## palladium(II) chloride (PdCl2), Pd_Cl× center in a sheet, 36-atom supercell, Pd-rich conditions
DFT-PBEsol results
E_form: 2.70 eV

## Mg2PdBi [P4/mmm, no. 123], (1 1 0) surface plane, film thickness 4.6 Å
DFT-r2SCAN results
N(E) within ~0.2 eV of EF: 0.363 states/eV per atom

## Ba2Au5Ga [I4mm, no. 107]
HSE12 results
N(E) within ~0.2 eV of EF: 0.348 states/eV per atom

## Au5Ag6Ga [Immm, no. 71]
DFT-PBEsol results
K0: 138 GPa

## TiW2Mn [F-43m], (110) surface, 6.5 Å film
BLYP results
remark: doubtful: it includes the strain energy of another functional's geometry
γ_surf: 2.30 J/m^2

## Mg3Zn2 [C2/m, no. 12], Cd_Zn center, 1 out of 12
PET-MAD-S 1.6 (machine-learned potential) results
substitution energy: 0.14 eV

## K4NaAt5 [R-3m, no. 166], (11-20) surface plane, film thickness 10.0 Å
DFT-HSE06 results
electron affinity (EA): 2.21 eV

## Mg2PdAl [P6_3/mmc, no. 194], (0001) surface plane, film thickness 12.9 Å
DFT-HSE06 results
remark: doubtful
N(E) within ~0.2 eV of EF: 0.299 states/eV per atom

## Y2FeGa6, (111) film, thickness t ≈ 15 Å (ordered-cell indices), Al substitution at the outermost Ga sites
DFT-PBEsol results
N(E) within ~0.2 eV of EF: 0.506 states/eV per atom
near-EF spin polarization: -25.14 %
maximum site-projected spin moment: 1.777 μB

## W2SnTe4Se2, sheet
HSEsol results
calculated energy gap: 0.00 eV

## Co5Pt2Ni [R3m, no. 160]
EAM (force field) results
elastic stiffness c44: 58.40 GPa
isotropic Poisson ratio (VRH): 0.358

## zinc-blende aluminum phosphide, Ni_Al center, 1 out of 27
r²SCAN+rVV10 results
net spin magnetization integrated over the cell: 2.997 μB
maximum site-projected spin moment: 1.324 μB